First-principles data

Within MS0, Ag8Y3 (C2/m) (remark: doubtful: it includes the strain energy of another functional's geometry) is found to have an energy of formation of -0.30 eV per atom.

The (10-11) surface of hexagonal YSi2 (13.1 Å thick) was studied in HISS, where its density of states within about 0.2 eV of the Fermi level equals 0.454 states/eV per atom.

Within HSE06, the (10-10) surface of NiCoGe (P-62m) (17.1 Å thick) is found to have a net moment of 0.55 μB per atom.

Within PBEsol, La incorporated on the Ba sublattice (La_Ba) (14-fold site) in Ag3Ba5 (P63/mcm) (1 in every 20 substituted) is found to have a substitution energy of 0.20 eV.

Within r²SCAN+D3(BJ)-ATM, Pd incorporated on the Si sublattice (Pd_Si) in TaSi2 (P3212) (1 in every 18 substituted) is found to have a substitution energy of 0.98 eV.

The (110) surface of Zr3Sr2O8 (C2/m) (5.6 Å thick) was studied in HISS, where its ionization potential equals 7.09 eV.

The (010) surface of SnSrS2 (P21/m) (10.4 Å thick) was studied in r2SCAN, where its computed smallest direct gap equals 0.913 eV.

Within HSE06, the (110) surface of CrPdO4 (I41md) (4.5 Å thick) is found to have a net moment of 0.00 μB per atom.

Within r2SCAN, vanadium incorporated on the Ti sublattice (12-fold site) in WTi (R3) (1 in every 16 substituted) is found to have a density of states within about 0.4 eV of the Fermi level of 0.977 states/eV per atom.

NbVO4 (I41/a) was studied in PBEsol+DMFT, where its largest lasting moment of a d shell in the paramagnet equals 1.940 μB and its largest instantaneous moment of a d shell equals 2.147 μB.

Co8VNbTi6 (I4/mmm) was studied in PBEsol, where its density equals 7.360 g/cm³, its mean distance to the nearest neighbour equals 2.532 Å, its lattice constant a equals 4.167 Å, its lattice constant c equals 23.46 Å, its mean distance from V to its 8 nearest neighbours equals 2.577 Å and its mean distance from Nb to its 8 nearest neighbours equals 2.577 Å.

Within SOGGA11-X, NiTiBaP2 (I-4m2) is found to have a computed widest gap near the Fermi level of 1.799 eV and a computed gap between filled and empty levels of 1.799 eV.

Within PBEsol, InCuGa2O4 (P-6m2) is found to have an elastic constant C44 of 36.28 GPa, a Poisson's ratio (Hill average) of 0.311, a longitudinal speed of sound in a polycrystal of 5.952 km/s, a transverse speed of sound in a polycrystal of 3.115 km/s and an elastic Debye temperature of 455.4 K.

Within HSE03, the (010) surface of Ag2H2F5 (Immm) (7.2 Å thick) is found to have a work function of 7.82 eV.

The (11-20) surface of AlCu6Co (R-3m) (8.0 Å thick) was studied in HSE06 (remark: doubtful: it includes the strain energy of another functional's geometry), where its surface energy equals 1.43 J/m².

PtN2 (Pa-3) was studied in PBEsol, where its volume equals 9.2 Å³ per atom.

The (10-10) surface of KFeMo2O8 (P-3m1) (9.8 Å film) was studied in HSE06, where its surface energy equals 1.90 J/m².

Neutral interstitial O (O_i) in Ga7InP5As3 (Pm) (simulation box of 32 atoms) was studied in PBEsol+D3(BJ), where its computed widest gap near the Fermi level equals 1.006 eV and its computed gap between filled and empty levels equals 1.006 eV.

S incorporated on the O sublattice (S_O) (next to 1 Mg, 2 Sn and 1 Zn) in Sn2Zn3MgO8 (C2/m) (1 in every 16 substituted) was studied in r²SCAN+D3(BJ) (remark: doubtful: it includes the strain energy of another functional's geometry), where its substitution energy equals 3.19 eV.

A neutral Co vacancy defect (Vac_Co) (site 2 of 2) in Co3CsO6 (C2/m) (simulation box of 30 atoms) was studied in PBEsol, where its density of states within about 0.4 eV of the Fermi level equals 0.652 states/eV per atom, its spin polarisation near the Fermi level equals -46.38 %, its net spin moment of the cell equals 8.793 μB and its largest spin moment on one atom equals 0.759 μB.

Within HSE03, Co incorporated on the Ni sublattice (Co_Ni) (site 2 of 2) in Ni4RuSi10 (C2/m) (1 in every 12 substituted) is found to have a density of states within about 0.4 eV of the Fermi level of 0.194 states/eV per atom.

Si substituting for As in ZrPt5As (P4/mmm) (1 in 4) was studied in HSE06, where its substitution energy equals -1.61 eV.

Within OFR2, a neutral Hf vacancy in Hf6C (P-31m) (28-atom cell) is found to have a density of states within about 0.4 eV of the Fermi level of 0.859 states/eV per atom.

CuAg3Cd2Ge2Se4Te4 (P1) was studied in PET-MAD-S 1.6+D3(BJ) (machine-learned potential), where its energy of formation equals -0.27 eV per atom.